## CoRhIrV (Pmmm, No. 47), at 2 GPa
r2SCAN results
atomic volume: 12.6 A^3/atom

## Al3PAs2 (P-3m1, No. 164)
PBEsol results
bulk elastic modulus: 95 GPa

## AlCuSSe (P1, No. 1), P1 order with 58% unlike pairs
r2SCAN results
energy relative to the I212121 ordering: 0.227 meV atom⁻¹

## HfLiScSe4 (Imma, No. 74)
r2SCAN results
heat of formation: -1.72 eV/atom